DFT results

## Si₆₄C₃₆ glass (2.368 g/cm3)
r²SCAN+rVV10 results
remark: a learned potential made the glass; this method failed its lab check; its conductivities tend to be low
thermal conductivity at 600 K from Allen-Feldman theory: 0.935 W/(m·K)

## Sb₄₉Te₂₉Se₂₂ glass (at.%)
r²SCAN+rVV10 results
remark: a learned potential made the glass; this method failed its lab check; its conductivities tend to be low
thermal conductivity at 100 K from Allen-Feldman theory: 0.157 W/(m·K)
thermal conductivity at 150 K from Allen-Feldman theory: 0.165 W/(m·K)
thermal conductivity at 200 K from Allen-Feldman theory: 0.167 W/(m·K)
thermal conductivity at 250 K from Allen-Feldman theory: 0.169 W/(m·K)
thermal conductivity at 400 K from Allen-Feldman theory: 0.170 W/(m·K)
thermal conductivity at 500 K from Allen-Feldman theory: 0.171 W/(m·K)

## Al₀.₇₃La₀.₂₇O₁.₁₄₇N₀.₂₃₅ glass
r²SCAN+rVV10 results
remark: a learned potential made the glass; this method failed its lab check; its conductivities tend to be low
thermal conductivity at 100 K from Allen-Feldman theory: 0.406 W/(m·K)
thermal conductivity at 150 K from Allen-Feldman theory: 0.606 W/(m·K)
thermal conductivity at 200 K from Allen-Feldman theory: 0.756 W/(m·K)
thermal conductivity at 250 K from Allen-Feldman theory: 0.866 W/(m·K)
thermal conductivity at 400 K from Allen-Feldman theory: 1.05 W/(m·K)
thermal conductivity at 500 K from Allen-Feldman theory: 1.11 W/(m·K)

## (Ta₂O₅)₀.₅₃₂(Bi₂O₃)₀.₂₂₉(ZnO)₀.₁₆₅(Al₂O₃)₀.₀₇₃ glass
r²SCAN+rVV10 results
remark: a learned potential made the glass; this method failed its lab check; its conductivities tend to be low
thermal conductivity at 100 K from Allen-Feldman theory: 0.337 W/(m·K)
thermal conductivity at 150 K from Allen-Feldman theory: 0.456 W/(m·K)
thermal conductivity at 200 K from Allen-Feldman theory: 0.545 W/(m·K)
thermal conductivity at 250 K from Allen-Feldman theory: 0.610 W/(m·K)
thermal conductivity at 400 K from Allen-Feldman theory: 0.719 W/(m·K)
thermal conductivity at 500 K from Allen-Feldman theory: 0.755 W/(m·K)

## C₆₁H₂₆Si₁₃ glass (2.072 g/cm3)
r²SCAN+rVV10 results
remark: a learned potential made the glass; this method failed its lab check; its conductivities tend to be low
thermal conductivity at 600 K from Allen-Feldman theory: 1.24 W/(m·K)

## (Ga₂O₃)₀.₂₄₂(SnO₂)₀.₄₂₂(ZnO)₀.₃₃₅ glass
r²SCAN+rVV10 results
remark: a learned potential made the glass; this method failed its lab check; its conductivities tend to be low
thermal conductivity at 600 K from Allen-Feldman theory: 0.983 W/(m·K)

## amorphous C86H14 at 2.165 g/cm³
r²SCAN+rVV10 results
remark: a learned potential made the glass; this method failed its lab check; its conductivities tend to be low
thermal conductivity at 600 K from Allen-Feldman theory: 2.38 W/(m·K)

## Si₅₄N₄₆ glass (2.952 g/cm3)
r²SCAN+rVV10 results
remark: a learned potential made the glass; this method failed its lab check; its conductivities tend to be low
thermal conductivity at 100 K from Allen-Feldman theory: 0.482 W/(m·K)
thermal conductivity at 150 K from Allen-Feldman theory: 0.756 W/(m·K)
thermal conductivity at 200 K from Allen-Feldman theory: 0.954 W/(m·K)
thermal conductivity at 250 K from Allen-Feldman theory: 1.09 W/(m·K)
thermal conductivity at 400 K from Allen-Feldman theory: 1.32 W/(m·K)
thermal conductivity at 500 K from Allen-Feldman theory: 1.40 W/(m·K)

## Ge₃₈Sb₁₉Se₄₃ glass (at.%)
r²SCAN+rVV10 results
remark: a learned potential made the glass; this method failed its lab check; its conductivities tend to be low
thermal conductivity at 100 K from Allen-Feldman theory: 0.157 W/(m·K)
thermal conductivity at 150 K from Allen-Feldman theory: 0.167 W/(m·K)
thermal conductivity at 200 K from Allen-Feldman theory: 0.171 W/(m·K)
thermal conductivity at 250 K from Allen-Feldman theory: 0.172 W/(m·K)
thermal conductivity at 400 K from Allen-Feldman theory: 0.175 W/(m·K)
thermal conductivity at 500 K from Allen-Feldman theory: 0.175 W/(m·K)

## Al₀.₅₆Lu₀.₃₃Si₀.₁₁O₀.₆₂₂N₀.₆₂₂ glass
r²SCAN+rVV10 results
remark: a learned potential made the glass; this method failed its lab check; its conductivities tend to be low
thermal conductivity at 600 K from Allen-Feldman theory: 1.00 W/(m·K)

## amorphous Si50B45Ti5 oxide
r²SCAN+rVV10 results
remark: a learned potential made the glass; the cells have voids; this method failed its lab check; its conductivities tend to be low
thermal conductivity at 600 K from Allen-Feldman theory: 0.903 W/(m·K)

## (TiO₂)₀.₅₇₅(SiO₂)₀.₂₇₆(La₂O₃)₀.₀₇₅(Nb₂O₅)₀.₀₇₅ glass
r²SCAN+rVV10 results
remark: a learned potential made the glass; this method failed its lab check; its conductivities tend to be low
thermal conductivity at 600 K from Allen-Feldman theory: 1.05 W/(m·K)

## Si₀.₉₄Y₀.₀₆O₀.₈₂₆N₀.₇₆₃ glass
r²SCAN+rVV10 results
remark: a learned potential made the glass; this method failed its lab check; its conductivities tend to be low
thermal conductivity at 100 K from Allen-Feldman theory: 0.422 W/(m·K)
thermal conductivity at 150 K from Allen-Feldman theory: 0.649 W/(m·K)
thermal conductivity at 200 K from Allen-Feldman theory: 0.820 W/(m·K)
thermal conductivity at 250 K from Allen-Feldman theory: 0.950 W/(m·K)
thermal conductivity at 400 K from Allen-Feldman theory: 1.18 W/(m·K)
thermal conductivity at 500 K from Allen-Feldman theory: 1.27 W/(m·K)

## Ge₇Sb₂₅Te₆₈ glass (at.%)
r²SCAN+rVV10 results
remark: a learned potential made the glass; this method failed its lab check; its conductivities tend to be low
thermal conductivity at 600 K from Allen-Feldman theory: 0.157 W/(m·K)

## La₀.₉₂Hf₀.₀₈O₁.₃₆₂N₀.₁₁₈ glass
r²SCAN+rVV10 results
remark: a learned potential made the glass; this method failed its lab check; its conductivities tend to be low
thermal conductivity at 100 K from Allen-Feldman theory: 0.440 W/(m·K)
thermal conductivity at 150 K from Allen-Feldman theory: 0.566 W/(m·K)
thermal conductivity at 200 K from Allen-Feldman theory: 0.644 W/(m·K)
thermal conductivity at 250 K from Allen-Feldman theory: 0.693 W/(m·K)
thermal conductivity at 400 K from Allen-Feldman theory: 0.761 W/(m·K)
thermal conductivity at 500 K from Allen-Feldman theory: 0.779 W/(m·K)

## amorphous Ge25Sb25Se50
r²SCAN+rVV10 results
remark: a learned potential made the glass; this method failed its lab check; its conductivities tend to be low
thermal conductivity at 600 K from Allen-Feldman theory: 0.170 W/(m·K)

## Ge₂₈As₄₁Se₃₁ glass (at.%)
r²SCAN+rVV10 results
remark: a learned potential made the glass; this method failed its lab check; its conductivities tend to be low
thermal conductivity at 600 K from Allen-Feldman theory: 0.184 W/(m·K)

## amorphous Si40Al36La24 oxide
r²SCAN+rVV10 results
remark: a learned potential made the glass; this method failed its lab check; its conductivities tend to be low
thermal conductivity at 100 K from Allen-Feldman theory: 0.380 W/(m·K)
thermal conductivity at 150 K from Allen-Feldman theory: 0.533 W/(m·K)
thermal conductivity at 200 K from Allen-Feldman theory: 0.643 W/(m·K)
thermal conductivity at 250 K from Allen-Feldman theory: 0.722 W/(m·K)
thermal conductivity at 400 K from Allen-Feldman theory: 0.858 W/(m·K)
thermal conductivity at 500 K from Allen-Feldman theory: 0.904 W/(m·K)

## Ge₁₄As₂₆S₆₀ glass (at.%)
r²SCAN+rVV10 results
remark: a learned potential made the glass; this method failed its lab check; its conductivities tend to be low
thermal conductivity at 100 K from Allen-Feldman theory: 0.154 W/(m·K)
thermal conductivity at 150 K from Allen-Feldman theory: 0.172 W/(m·K)
thermal conductivity at 200 K from Allen-Feldman theory: 0.182 W/(m·K)
thermal conductivity at 250 K from Allen-Feldman theory: 0.188 W/(m·K)
thermal conductivity at 400 K from Allen-Feldman theory: 0.195 W/(m·K)
thermal conductivity at 500 K from Allen-Feldman theory: 0.197 W/(m·K)

## (HfO₂)₀.₇₁₁(Al₂O₃)₀.₂₀₅(TiO₂)₀.₀₈₄ glass
r²SCAN+rVV10 results
remark: a learned potential made the glass; this method failed its lab check; its conductivities tend to be low
thermal conductivity at 100 K from Allen-Feldman theory: 0.385 W/(m·K)
thermal conductivity at 150 K from Allen-Feldman theory: 0.558 W/(m·K)
thermal conductivity at 200 K from Allen-Feldman theory: 0.696 W/(m·K)
thermal conductivity at 250 K from Allen-Feldman theory: 0.801 W/(m·K)
thermal conductivity at 400 K from Allen-Feldman theory: 0.976 W/(m·K)
thermal conductivity at 500 K from Allen-Feldman theory: 1.03 W/(m·K)

## (ZrO₂)₀.₆₆₇(Bi₂O₃)₀.₂₆(Nb₂O₅)₀.₀₇₃ glass
r²SCAN+rVV10 results
remark: a learned potential made the glass; this method failed its lab check; its conductivities tend to be low
thermal conductivity at 100 K from Allen-Feldman theory: 0.346 W/(m·K)
thermal conductivity at 150 K from Allen-Feldman theory: 0.489 W/(m·K)
thermal conductivity at 200 K from Allen-Feldman theory: 0.593 W/(m·K)
thermal conductivity at 250 K from Allen-Feldman theory: 0.667 W/(m·K)
thermal conductivity at 400 K from Allen-Feldman theory: 0.780 W/(m·K)
thermal conductivity at 500 K from Allen-Feldman theory: 0.814 W/(m·K)

## amorphous La43Ga37Nb20 oxide
r²SCAN+rVV10 results
remark: a learned potential made the glass; this method failed its lab check; its conductivities tend to be low
thermal conductivity at 600 K from Allen-Feldman theory: 0.805 W/(m·K)

## C₈₂H₁₈ glass (2.378 g/cm3)
r²SCAN+rVV10 results
remark: a learned potential made the glass; this method failed its lab check; its conductivities tend to be low
thermal conductivity at 600 K from Allen-Feldman theory: 2.46 W/(m·K)

## (SiO₂)₀.₇₀₁(Li₂O)₀.₁₉₅(Al₂O₃)₀.₁₀₄ glass
r²SCAN+rVV10 results
remark: a learned potential made the glass; this method failed its lab check; its conductivities tend to be low
thermal conductivity at 600 K from Allen-Feldman theory: 1.23 W/(m·K)

## (Al₂O₃)₀.₄₇₄(Y₂O₃)₀.₂₈₁(SrO)₀.₂₄₆ glass
r²SCAN+rVV10 results
remark: a learned potential made the glass; this method failed its lab check; its conductivities tend to be low
thermal conductivity at 600 K from Allen-Feldman theory: 1.00 W/(m·K)

## amorphous Ta68Hf18Y14 oxide
r²SCAN+rVV10 results
remark: a learned potential made the glass; this method failed its lab check; its conductivities tend to be low
thermal conductivity at 100 K from Allen-Feldman theory: 0.371 W/(m·K)
thermal conductivity at 150 K from Allen-Feldman theory: 0.499 W/(m·K)
thermal conductivity at 200 K from Allen-Feldman theory: 0.593 W/(m·K)
thermal conductivity at 250 K from Allen-Feldman theory: 0.662 W/(m·K)
thermal conductivity at 400 K from Allen-Feldman theory: 0.780 W/(m·K)
thermal conductivity at 500 K from Allen-Feldman theory: 0.819 W/(m·K)

## (ZrO₂)₀.₆(BaO)₀.₄ glass
r²SCAN+rVV10 results
remark: a learned potential made the glass; this method failed its lab check; its conductivities tend to be low
thermal conductivity at 600 K from Allen-Feldman theory: 0.731 W/(m·K)

## Ge₂₇Si₂₄Te₂₃Se₂₆ glass (at.%)
r²SCAN+rVV10 results
remark: a learned potential made the glass; this method failed its lab check; its conductivities tend to be low
thermal conductivity at 600 K from Allen-Feldman theory: 0.168 W/(m·K)

## Si₀.₅₈Al₀.₄₂O₁.₃₄₇N₀.₂₉₆ glass
r²SCAN+rVV10 results
remark: a learned potential made the glass; this method failed its lab check; its conductivities tend to be low
thermal conductivity at 100 K from Allen-Feldman theory: 0.469 W/(m·K)
thermal conductivity at 150 K from Allen-Feldman theory: 0.708 W/(m·K)
thermal conductivity at 200 K from Allen-Feldman theory: 0.883 W/(m·K)
thermal conductivity at 250 K from Allen-Feldman theory: 1.01 W/(m·K)
thermal conductivity at 400 K from Allen-Feldman theory: 1.24 W/(m·K)
thermal conductivity at 500 K from Allen-Feldman theory: 1.31 W/(m·K)

## (HfO₂)₀.₉₃(PbO)₀.₀₇ glass
r²SCAN+rVV10 results
remark: a learned potential made the glass; this method failed its lab check; its conductivities tend to be low
thermal conductivity at 100 K from Allen-Feldman theory: 0.398 W/(m·K)
thermal conductivity at 150 K from Allen-Feldman theory: 0.548 W/(m·K)
thermal conductivity at 200 K from Allen-Feldman theory: 0.664 W/(m·K)
thermal conductivity at 250 K from Allen-Feldman theory: 0.748 W/(m·K)
thermal conductivity at 400 K from Allen-Feldman theory: 0.885 W/(m·K)
thermal conductivity at 500 K from Allen-Feldman theory: 0.927 W/(m·K)

## (TiO₂)₀.₇₉(PbO)₀.₂₁ glass
r²SCAN+rVV10 results
remark: a learned potential made the glass; this method failed its lab check; its conductivities tend to be low
thermal conductivity at 100 K from Allen-Feldman theory: 0.415 W/(m·K)
thermal conductivity at 150 K from Allen-Feldman theory: 0.605 W/(m·K)
thermal conductivity at 200 K from Allen-Feldman theory: 0.743 W/(m·K)
thermal conductivity at 250 K from Allen-Feldman theory: 0.841 W/(m·K)
thermal conductivity at 400 K from Allen-Feldman theory: 1.00 W/(m·K)
thermal conductivity at 500 K from Allen-Feldman theory: 1.05 W/(m·K)

## Sb₃₆Te₃₉Se₂₅ glass (at.%)
r²SCAN+rVV10 results
remark: a learned potential made the glass; this method failed its lab check; its conductivities tend to be low
thermal conductivity at 100 K from Allen-Feldman theory: 0.153 W/(m·K)
thermal conductivity at 150 K from Allen-Feldman theory: 0.161 W/(m·K)
thermal conductivity at 200 K from Allen-Feldman theory: 0.164 W/(m·K)
thermal conductivity at 250 K from Allen-Feldman theory: 0.165 W/(m·K)
thermal conductivity at 400 K from Allen-Feldman theory: 0.167 W/(m·K)
thermal conductivity at 500 K from Allen-Feldman theory: 0.167 W/(m·K)